Calculated properties

- gallium(III) nitride, indium-vacancy pair (In_Ga–V_N), energetically preferred configuration in each charge state: DD-r2SCAN (remark: not checked against measurements) transition level ε(+2/+1) measured from the VBM 0.17 eV, pressure derivative of the (+2/+1) level position above the valence-band maximum -36 meV/GPa, linear pressure coefficient of E_CBM − ε(+2/+1) 74 meV/GPa
- single F-for-Se substitution in a freestanding 2H-WSe2 monolayer strained in plane to ε_xx = ε_yy = −2%: HSE06 (remark: such values missed their lab check) transition level ε(+1/0) measured from the VBM 1.02 eV, transition level ε(+1/0) measured down from the CBM 1.13 eV, Fermi-level position of the +1/0 charge-state transition, with the vacuum level as zero -4.38 eV, transition level ε(0/−1) measured from the VBM 1.87 eV, transition level ε(0/−1) measured down from the CBM 0.28 eV, Fermi-level position of the 0/-1 charge-state transition, with the vacuum level as zero -3.53 eV
- ordered Hf0.5Zr0.5O2 (#4), rhodium-on-zirconium substitution (Rh_Zr), alloy with an ordered atomic arrangement: DD-RSH-CAM (remark: less sure for a partly filled d or f shell; an unsure finite-size correction) transition level ε(−3/−5) measured from the VBM 5.63 eV, transition level ε(−3/−5) measured down from the CBM 1.09 eV
- an extra Ag atom in amorphous Si2N2O, mean over cells' lowest sites: r2SCAN+rVV10 on r2SCAN geometries (remark: not checked against measurements; a learned potential made the glass; the guest binds to a flaw of the glass in some cells; a charge between them is left out, as it didn't stay on the guest) transition level ε(+1/−1) measured from the VBM 2.08 eV
- C-type scandia, molybdenum-on-scandium substitution (Mo_Sc), 8a site, CN = 6 (O), d_avg = 2.12 Å: DD-RSH-CAM (remark: less sure for a partly filled d or f shell; a charge may not be stable; the host's gap may be too wide) transition level ε(−1/−2) measured from the VBM 7.00 eV, transition level ε(−1/−2) measured down from the CBM 0.27 eV, transition level ε(−2/−3) measured from the VBM 7.03 eV, transition level ε(−2/−3) measured down from the CBM 0.25 eV
- In3AlAs4 (P-43m), Be on In's site, an ordered alloy: r2SCAN+rVV10 with HSE06 band edges + a hydrogenic model with r2SCAN's band mass (remark: spin-orbit coupling matters here, and is left out; this method missed its lab check) transition level ε(0/−1) measured from the VBM 0.04 eV, transition level ε(0/−1) measured down from the CBM 0.99 eV
- baddeleyite-type hafnia, calcium-vacancy pair (Ca_Hf–V_O), energetically preferred configuration in each charge state: r2SCAN (remark: its two charges lie on unlike sites or axes; not checked against measurements) transition level ε(−1/−2) measured from the VBM 4.19 eV, pressure derivative of the (-1/-2) level position above the valence-band maximum 4 meV/GPa, linear pressure coefficient of E_CBM − ε(-1/-2) 2 meV/GPa
- CO_S substitutional complex in monolayer 1T-SnS2 without substrate: r2SCAN+rVV10 (remark: such values missed their lab check) transition level ε(+1/0) measured from the VBM 0.93 eV, transition level ε(+1/0) measured down from the CBM 1.02 eV, Fermi-level position of the +1/0 charge-state transition, with the vacuum level as zero -6.18 eV, transition level ε(0/−1) measured from the VBM 2.11 eV, transition level ε(0/−1) measured down from the CBM -0.15 eV, Fermi-level position of the 0/-1 charge-state transition, with the vacuum level as zero -5.01 eV
- substitutional Ga on the Mo site in freestanding 2H-MoTe2 monolayer: dielectric-dependent range-separated hybrid r2SCAN (remark: such values missed their lab check) transition level ε(−1/−2) measured from the VBM 1.65 eV, transition level ε(−1/−2) measured down from the CBM 0.26 eV, Fermi-level position of the -1/-2 charge-state transition, with the vacuum level as zero -3.75 eV
- zinc-blende InP (F-43m), Pd on In's site, net spin 3 μB at charge 0 and 2 μB at charge -1: HISS (remark: the spin is unsure; this method missed its lab check) transition level ε(0/−1) measured from the VBM 0.77 eV, transition level ε(0/−1) measured down from the CBM 0.95 eV
- 4H-silicon carbide, magnesium-magnesium pair (Mg_Si–Mg_Si), one Si(h) and one Si(k) site, total magnetic moment 5 μB in charge state +1 and 4 μB in charge state 0, metastable configuration for charge 0: HSE06 (remark: the spin is unsure) transition level ε(+1/0) measured from the VBM 0.28 eV, transition level ε(+1/0) measured down from the CBM 2.86 eV
- cubic diamond (carbon), beryllium-hydrogen pair (Be_C–H_i), total spin moment of 1 μB in the 0 charge state and 0 μB in the -1 charge state: HSE06 transition level ε(0/−1) measured from the VBM 0.78 eV, transition level ε(0/−1) measured down from the CBM 4.51 eV